wurtzite gallium nitride in P63mc, platinum in an interstitial position, q = +1, S = 1/2, approximately C1 symmetry / PBEsol on HSE06 geometries / combined contribution of all gallium atoms to the net spin magnetisation 0.04 electrons / combined contribution of all nitrogen atoms to the net spin magnetisation 0.67 electrons / combined contribution of all platinum atoms to the net spin magnetisation 0.30 electrons
a single Zr adatom on Ag(100) / transition-state theory on RPBE with r2SCAN+rVV10's prefactor (remark: the same calculation in r2SCAN+rVV10 missed its lab check on barriers; the prefactor is assumed, and may be tenfold off) / exchange frequency per pathway with a surface atom at 25 °C 4.5e+08 s⁻¹ / exchange frequency per pathway with a surface atom at 100 °C 2.6e+09 s⁻¹ / exchange frequency per pathway with a surface atom at 250 °C 2e+10 s⁻¹ / exchange frequency per pathway with a surface atom at 400 °C 6.2e+10 s⁻¹
amorphous In-Ga-Zn oxide (In:Ga:Zn = 2:1:3), Ga atom (bonded to 5 O at 1.89 to 2.03 Å), defect-free, quenched sample 4 / LAK on r2SCAN geometries (remark: such values missed their lab check; a learned potential made the glass) / ⁷¹Ga C_Q 21.5 MHz
[Bi(C2O4)2(H2O)3]− in water, distorted pentagonal bipyramidal, singlet, ligand bound by 4 carboxyl O; ligand, in any protonation state: oxalate / B3LYP-D4/C-PCM with no outer waters / d(O–H) of the most positively charged hydrogen 0.971 Å / zero-point energy correction 319.6 kJ mol⁻¹ / ligancy of Bi 7
bond-breaking step HCOOH* → CHOH* + oxygen adatom on molybdenum (110) with a preadsorbed (CH3)3CN density of 2.9 nm⁻², in-plane cell area 1.75 nm² / harmonic transition-state theory on RPBE//rev-vdW-DF2 (remark: the reactant is unbound in this method, so this means little) / decadic logarithm of the forward rate coefficient in s⁻¹ at 200 °C 9.8 / decadic logarithm of the forward rate coefficient in s⁻¹ at 300 °C 10.4 / decadic logarithm of the forward rate coefficient in s⁻¹ at 400 °C 10.8
cubic yttrium oxide in Ia-3, complex formed by an aluminum atom occupying an yttrium lattice site and a silicon atom occupying an yttrium lattice site, ground-state configuration in each charge state / DD-r2SCAN (remark: not checked against measurements) / relaxation volume for q = -1, E_F at the VBM -8.7 Å³ / relaxation volume of the defect with charge -1, electron chemical potential at the CBM -13.4 Å³ / minimum dE_f/dε over defect orientations for biaxial tensile strain in the (001) plane, q = -1, E_F at the VBM 46 meV/% / largest (most positive) strain derivative of the formation energy among defect orientations, (001) biaxial tension, charge state -1, Fermi level at the valence band maximum 111 meV/% / dE_f/dε for uniaxial stress ∥ [110] (ε > 0 in tension, q = -1, E_F = E_VBM, min. over orientations) 4 meV/% / max ∂E_form/∂ε for [110] uniaxial stress, tension positive, maximum taken over orientations, charge state q = -1, ε_F = VBM 76 meV/%
sapphire (alumina), complex formed by a magnesium atom occupying an aluminum lattice site and a zinc atom occupying an aluminum lattice site, charge +1, spin 3/2, about C1 symmetry, nucleus: O with 3 Al at 1.84 to 1.96 Å and 1 Zn at 1.93 Å, 6.58 Å from the atom with the most spin / DFT-HSE06 / ¹⁷O A-tensor eigenvalue of smallest magnitude 0.79 MHz / ¹⁷O principal hyperfine coupling constant (middle by magnitude) 1.27 MHz / ¹⁷O principal hyperfine coupling constant (largest in magnitude) -28.5 MHz / core-polarisation term of the isotropic ¹⁷O HFCC 8.28 MHz
bare (010) face of beta-phase Ga2O3, reaction Ga* + 3 CH3SH(g) → Ga vacancy holding 3 H + Ga(SCH3)3(g) at a top Ga atom (originally bonded to 3 O), surface area of 1.37 nm² per cell / rev-vdW-DF2//r2SCAN+rVV10 (remark: r2SCAN+rVV10 missed its lab check on which materials etch; the surface is metastable, as it has a lower form) / overall reaction energy per removed atom -3.12 eV
isolated Zn atom on 2×1-reconstructed Si(100) with each dimer atom capped by one H / transition-state theory on rev-vdW-DF2 with r2SCAN+rVV10's prefactor (remark: the same calculation in r2SCAN+rVV10 missed its lab check on barriers; only a scale, as the barrier is under 3 kT) / adatom hop rate per path along the easy diffusion direction at 25 °C 9.3e+11 s⁻¹ / adatom hop rate per path along the easy diffusion direction at 100 °C 1.5e+12 s⁻¹ / adatom hop rate per path along the easy diffusion direction at 250 °C 2.5e+12 s⁻¹ / adatom hop rate per path along the easy diffusion direction at 400 °C 3.4e+12 s⁻¹
amorphous In-Zn oxide (In:Zn = 1:1), O atom (bonded to 2 In and 2 Zn; 3.89 Å from the defect) at interstitial H (charge -1; as a hydroxyl; nearest metals Zn at 2.5 Å, Zn at 2.6 Å, Zn at 2.7 Å, In at 2.9 Å and Zn at 3.2 Å) / DFT-r2SCAN (remark: such values missed their lab check; a learned potential made the glass; it may ionize in a larger cell; metals trap two of the electrons, and in HSE06 such forms are almost never as stable as charge +1) / ¹⁷O QCC (C_Q) -1.44 MHz / electric-field-gradient (EFG) asymmetry η 0.35
gaseous RuMeF3, name: trifluoro(methyl)ruthenium / G0W0@ωB97X-D3(BJ)//ωB97X-D3(BJ) (remark: not checked against measurements; a ground state's spin is unsure) / IE of occupied level 13, numbered from the top with degenerate levels merged 15.3 eV / IE of occupied level 14, numbered from the top with degenerate levels merged 15.5 eV / IE of occupied level 15, numbered from the top with degenerate levels merged 15.6 eV / IE of occupied level 16, numbered from the top with degenerate levels merged 16.0 eV / IE of occupied level 17, numbered from the top with degenerate levels merged 16.1 eV / IE of occupied level 18, numbered from the top with degenerate levels merged 16.8 eV
2H-MoTe2 in P63/mmc, interstitial K, with the pure elements as reservoirs / DFT-HSE06 (remark: a lower state may be missing; not checked against measurements) / defect formation energy at mid-gap 1.08 eV / preferred defect charge q with the electron chemical potential at mid-gap 1 e / formation energy (charge +1, Fermi level at VBM) 0.48 eV / formation energy (charge 0, Fermi level at VBM) 1.55 eV
the reaction Rh(Cp)* → Rh(cyclo[CCHCHCHCH])* + H* on Si-terminated MnP-type RhSi(011) (axes b < a < c) precovered with 15.2 Si per nm², 1.58 nm² cell / harmonic transition-state theory on RPBE//rev-vdW-DF2 (remark: the surface itself rearranges; an adsorbed state may be short-lived) / 300 °C reverse rate constant per site at unit coverages, log10(k/s⁻¹) -3.4
amorphous gallium-zinc oxide (1:5 Ga:Zn), Zn atom (bonded to 4 O; 2.55 Å from the defect) at interstitial H (charge +1; as a hydroxyl; nearest metals Zn at 2.5 Å, Zn at 2.6 Å, Zn at 2.6 Å, Zn at 2.7 Å and Zn at 2.7 Å) / HSE06 on r2SCAN geometries (remark: such values missed their lab check; a learned potential made the glass; includes a lasting rearrangement of the glass) / ⁶⁷Zn quadrupolar coupling constant C_Q 37.5 MHz
bare monoclinic HfO2(-111), surface O atom (bonded to 2 Hf, and to Co of the adsorbate; level with the adsorbate-free surface's top heavy atom) beside the adsorbed product of the step CCTBA → CO* + C11H10Co2O5* (CCTBA dissociates at its Co-C bond), coverage 0.76 per nm² / PBEsol ΔSCF on r2SCAN+rVV10 geometries (remark: its lab check passed, but had no case like this; the product may have lower forms) / O 1s BE (vs. E_vac of the adsorbate-free surface, one-point calibration to experiment) 535.01 eV / O 1s CLS relative to the substrate component -0.65 eV
OH adsorbed on bare tetragonal SrTiO3(001) with TiO2 termination, molecular adsorption, coverage 0.83 nm⁻² / HSE06-D3//r2SCAN+rVV10 (remark: not checked against measurements; the program warned about an electronic state; a self-trapped state could be lower; the gap nearly closes, so it's sensitive to the cell and method; the real surface's reconstruction is left out) / E_slab+ads − E_slab − E_ads,free -1.33 eV
Cl on O's site in amorphous InGaZnO4 of low density (4.75 g/cm³), at an O site originally bonded to Zn at 1.95 Å, Zn at 2.00 Å, Zn at 2.05 Å, In at 2.06 Å, Fermi level at the conduction band minimum, against ½Cl2 and ½O2 / DD-PBE0 (remark: a learned potential made the glass; not checked against measurements; one site in one model; includes a lasting rearrangement of the glass) / charged-state formation energy (q = +1) 1.78 eV
fluorite calcium fluoride, B_i migration, path: the lowest for long-range travel, charge -1 / DFT-r2SCAN (remark: a rival form or path lies close; the supercell may bias an open shell's anisotropy; not checked against measurements) / dE_m/dε for in-plane biaxial strain, (001) plane (ε > 0 in tension, min. over orientations) -66 meV/% / dE_m/dε for in-plane biaxial strain, (001) plane (ε > 0 in tension, max. over orientations) 37 meV/% / (∂E_m/∂ε)_min over orientations, uniaxial stress along [110], tension positive -83 meV/% / largest (most positive) strain coefficient of the migration energy among orientations, under uniaxial tension along [110] 48 meV/%
monoclinic ZrO2 in P21/c, Al on Zr's site next to Al on Zr's site, charge -1, spin 1/2, about C1 symmetry, nucleus: Zr with 7 O at 2.03 to 2.33 Å, 2.22 Å from the atom with the most spin / PBEsol on HSE06 geometries (remark: this charge is never the stable one) / quadrupole interaction constant eQV_zz/h for zirconium-91 33.2 MHz / spin density integrated over the atom's Voronoi cell -0.005 electrons
hydroxylated (101) face of α-cristobalite SiO2 with 4.9 OH nm⁻² present as single silanols, band of the O-H stretch of weakly hydrogen-bonded OH bonded to Si (one mode per cell) at the reacting site before the step O-HfBr3* + H2S → O-HfBr2(SH)* + HBr (earlier: HfBr4 binds at O-H and loses Br as HBr), in-plane cell area of 1.6 nm² / DFT-PBEsol (remark: not checked against measurements) / IR intensity per cell from the dynamic dipole normal to the surface 150 km/mol
[Zr(C2H3O3)(OH)(H2O)5]²⁺ in aqueous solution, dodecahedral, singlet, ligand bound by 1 alcohol OH and 1 carboxyl O, protonated at coordinated alcohol O; ligand, in any protonation state: glycolate / ωB97M-V/SMD//B3LYP-D4 with 12 explicit outer waters / total IAO charge of the explicit outer hydration shell 0.69 e
freestanding Hf0.5Zr0.5O2 membrane with (112) faces and 8 cation layers, derived from the tetragonal P42/nmc polymorph, Miller indices referred to a 3.6 × 3.6 × 5.2 Å cell, alternating Hf and Zr planes, 1 O replaced by NH per 37 Å² cell on each surface / HSE06 on r2SCAN+rVV10 geometries (remark: not checked against measurements; it may have no barrier to the lower form; rough, as the bare film leaves this phase; only metastable) / substitution energy relative to the clean slab, per O replaced by NH, with NH3 as reactant and H2O as by-product (negative if exothermic) 1.188 eV
reaction 7/3 Ru(s) + Ru(hfac)2(CO)2(g) → 9 C(s) + 10/3 RuF3(g) + 3 CO2(g) + 2 HF(g), hfac: hexafluoroacetylacetonate / r2SCAN+rVV10//rev-vdW-DF2 (remark: this method missed its lab check, putting depositions too far uphill) / reaction energy from total electronic energies 5.78 eV / free energy change of the reaction at 200 °C, 1 bar of each gas -0.94 eV / free energy change of the reaction at 300 °C, 1 bar of each gas -2.23 eV / free energy change of the reaction at 400 °C, 1 bar of each gas -3.51 eV
Al2O3 on the As-terminated (001) face of In0.5Ga0.5As, interstitial H (charge +1; 0.3 Å into the amorphous Al2O3 from the interface; nearest its centre are H at 0.0 Å, O at 1.0 Å and H at 2.2 Å) in a stack / PBEsol on HSE06 geometries (remark: atoms' shifts narrowly missed their lab check; one small model of the interface; the alloy is an ordered stand-in; includes a wider rearrangement of the stack) / defect-induced initial-state ΔE_B(O 1s) for one atom at a distance of 3.6 Å from the defect center 0.33 eV / defect-induced initial-state ΔE_B(As 3d) for one atom at a distance of 3.6 Å from the defect center 0.30 eV / defect-induced initial-state ΔE_B(As 3d) for one atom at a distance of 4.0 Å from the defect center 0.19 eV
gas-phase proton-transfer reaction Sn(CH3)(NH2)3 + NH3 → Sn(NH2)4 + CH4 / transition-state theory with Eckart tunneling on PW6B95-D3(BJ)//ωB97X-D3(BJ) (remark: the same calculation in ωB97M-V missed its lab check on rates) / log10 rate constant (cm3 molecule-1 s-1, 100 °C, high-P limit) -35.5 / log10 rate constant (cm3 molecule-1 s-1, 200 °C, high-P limit) -31.1 / log10 rate constant (cm3 molecule-1 s-1, 300 °C, high-P limit) -28.2 / log10 rate constant (cm3 molecule-1 s-1, 400 °C, high-P limit) -26.1
a Si dangling bond (backed by three N) near the interface of Si3N4 on the polar faces of Al0.25Ga0.75N, 5.1 Å into the amorphous Si3N4 from interface 2, the N face, (000-1), of Al0.25Ga0.75N against Si3N4, total charge 0, reaction: Si• + NH3 → Si-NH2 + H / LC-ωPBE (remark: one path at one site in one model; the bonds that change differ from those named; an end point may not be fully relaxed; not checked against measurements) / activation energy of the reverse reaction 0.43 eV
4H-silicon carbide in P63mc, complex formed by a germanium atom occupying a silicon lattice site and a vanadium atom occupying a silicon lattice site, 4H polytype, charge 0, spin 1/2, on the hexagonal site of Si and the quasi-cubic site of Si, about Cs symmetry, nucleus: Si with 4 C at 1.86 to 1.89 Å, 3.13 Å from the atom with the most spin, mean of 2 alike / DFT-HSE06 (remark: the isotropic part lacks core polarization) / smallest-magnitude principal value of the ²⁹Si hyperfine tensor -21.4 MHz / middle principal silicon-29 HFC value by magnitude -21.8 MHz / largest-magnitude principal value of the ²⁹Si hyperfine tensor -26.4 MHz
aqueous species Au(NO3)(OH)(H2O)2⁺, square planar, singlet, ligand bound by 1 O; ligand, in any protonation state: nitrate / ωB97M-V/SMD//B3LYP-D4 with no outer waters / HOMO energy -11.339 eV / orbital energy of the possibly diffuse LUMO -1.906 eV / implicit solvation energy -396.9 kJ mol⁻¹ / μ (center-of-mass origin) 14.47 D
zinc-blende SiGe in F-43m, Ir on Si's site, an ordered alloy, charge 0, spin 1/2, about C3v symmetry, nucleus: Si with 4 Ge at 2.40 Å, 6.9 Å from the atom with the most spin, mean of 3 alike / DFT-HSE06 / spin density integrated over the atom's Voronoi cell 0.003 electrons / N_p↑ − N_p↓ in the atom's PAW sphere 0.001 electrons
clean hexagonal La2O3(0001), ordered monolayer of the carboxylic acid C19H38O2 (R-COOH → RCOO* + H*, R = octadecyl, H* on a surface anion), 2.99 molecules per square nanometre, with 2 in the computational cell / BEEF-vdW on rev-vdW-DF2 geometries (remark: not checked against measurements; includes a rearrangement of the surface) / SAM formation energy per molecule vs the unfunctionalized surface and gas-phase precursor (negative if exothermic) -2.71 eV
LaF3(0001), ligand transfer F* + Zn(acac)2 → acac* + ZnF(acac), which hands acac to a top La atom (originally bonded to 9 F), 1.33 nm² cell / RPBE//r2SCAN+rVV10 (remark: r2SCAN+rVV10 missed its lab check on barriers; a higher saddle may lie on the way; a lower path may exist) / activation barrier relative to the adsorbed state 1.10 eV / transition-state energy vs. reactants at infinite separation 1.49 eV / E_a,rev (from the adsorbed products) 0.11 eV / maximum energy climb along the path through desorption, from any state to a later one 1.56 eV
C in Fd-3m, B on C's site next to N on C's site, charge -1, spin 1/2, about Cs symmetry, nucleus: C with 3 C at 1.48 Å, with the most spin / DD-PBE0 on HSE06 geometries / isotropic ¹³C hyperfine coupling constant 186 MHz / b(¹³C) (where A∥ = a + 2b) 60.2 MHz / spin density integrated over the atom's Voronoi cell 0.506 electrons